DFT results

With r2SCAN meta-GGA, we obtain for tetragonal SnNb2 (space group I4/mmm) a total magnetic moment per atom of 0.00 μB/atom.